the aqueous cleavage of the Sn-O bond of Sn(OH)3-OZn(OH)(H2O)2 (a cluster model of an oxide of In, Ga, Zn or Sn, such as IGZO or ITO) by water, 3 further explicit waters, in pure water, hydrolysis by PBE0-D3(BJ)/SMD//B3LYP-D4 (remark: this method missed its lab check; includes the metal's uptake of water; the metal may hold too few waters; forms with a further bridge, which can be much lower, were left out) -> G_rel of the product complex (25 °C, reference: infinitely separated reactants) -68.9 kJ/mol
the aqueous cleavage of the Si-N bond of SiCl(OH)2-NHSiH3 (a cluster model of nitride with leftover Cl) by water (helped by NH3), 3 further explicit waters, etchant at 1 mol/L, associative path by ωB97M-V/SMD//B3LYP-D4 (remark: this method missed its lab check) -> G_rel of the product complex (25 °C, reference: infinitely separated reactants) -21.5 kJ/mol
B-O hydrolysis step in the dissolution of borosilicate glass by liquid water (cluster model B(OH)2-OSi(OH)3), pure water, 6 explicit water molecules added, via the associative pathway by LC-ωPBE-D3(BJ)/SMD//B3LYP-D4 (remark: this method missed its lab check) -> G_rel of the product complex (25 °C, reference: infinitely separated reactants) 11.2 kJ/mol
Si-O bond breaking by H3PO4(aq) in SiO2 modeled as a Si(OH)3-OSi(OSiH3)3 cluster, explicit solvation by 3 further H2O, 1 mol dm⁻³ etchant, by an associative mechanism by ωB97M-V/C-PCM//B3LYP-D4 (remark: this method missed its lab check) -> G_rel of the product complex (25 °C, reference: infinitely separated reactants) 32.7 kJ/mol
low-k OSG hydrolysis in water with H3PO4 assisting (cluster Si(CH3)(OH)2-OSiH3, Si-O bond broken), explicit solvation by 3 further H2O, 1 mol dm⁻³ etchant, by an associative mechanism by PBE0-D3(BJ)/SMD//B3LYP-D4 (remark: this method missed its lab check; a structure keeps a stray imaginary mode) -> G_rel of the product complex (25 °C, reference: infinitely separated reactants) 24.1 kJ/mol
hydrolysis of the Si–N bond in the silicon nitride cluster model SiF3-N(SiH3)2 by water in aqueous solution, no extra explicit H2O, [etchant] = 1 M, associative mechanism by DLPNO-CCSD(T)/CBS//B3LYP-D4 plus ωB97M-V/SMD solvation (remark: this method missed its lab check) -> G_rel of the product complex (25 °C, reference: infinitely separated reactants) -8.6 kJ/mol
F⁻/NH4⁺ attack on the Si–N bond of Si(OSiH3)(NH2)2–NHSiH3 (SiON cluster model) in water, with 3 extra water molecules treated explicitly, 1 mol L⁻¹ preassembled etchant, via an associative pathway by LC-ωPBE-D3(BJ)/SMD//B3LYP-D4 (remark: this method missed its lab check) -> G_rel of the product complex (25 °C, reference: infinitely separated reactants) -34.9 kJ/mol
the aqueous oxidation of the Ga-P bond of Ga(OH)2(H2O)-PH2 (a cluster model of GaP) by H2O2, 6 further explicit waters, etchant at 1 mol/L, multistep oxidation by LC-ωPBE-D3(BJ)/SMD//B3LYP-D4 (remark: this method missed its lab check; includes the metal's uptake of water; the metal may hold too few waters) -> G_rel of the product complex (25 °C, reference: infinitely separated reactants) -365.7 kJ/mol
Si–Ge bond oxidation in Si(GeH3)(OH)F-GeH3 (SiGe model cluster) by aqueous HO2⁻, 3 additional explicit water molecules, 1 M etchant, stepwise oxidation by ωB97M-V/C-PCM//B3LYP-D4 (remark: this method missed its lab check) -> G_rel of the product complex (25 °C, reference: infinitely separated reactants) -490.1 kJ/mol
Si-Si bond cleavage in Si(SiH3)F2-SiH3 (a cluster model of silicon) by HF2⁻ in aqueous solution, explicit solvation by 6 further H2O, 1 mol dm⁻³ etchant, by an associative mechanism by PBE0-D3(BJ)/SMD//B3LYP-D4 (remark: this method missed its lab check) -> G_rel of the product complex (25 °C, reference: infinitely separated reactants) -104.0 kJ/mol
Si-O bond breaking by H3PO4(aq) in SiO2 modeled as a Si(OH)3-OSi(OH)3 cluster, 1 extra explicit H2O, 1 M etchant, associative mechanism by ωB97M-V/SMD//B3LYP-D4 (remark: this method missed its lab check) -> G_rel of the product complex (25 °C, reference: infinitely separated reactants) 19.8 kJ/mol
aqueous Si-N acid hydrolysis of Si(NH2)3-NH2 (SiN cluster model) with H3O⁺, explicit solvation by 4 further H2O, 1 mol dm⁻³ etchant, by an associative mechanism by r²SCAN-D4/SMD//B3LYP-D4 (remark: this method missed its lab check) -> G_rel of the product complex (25 °C, reference: infinitely separated reactants) -143.6 kJ/mol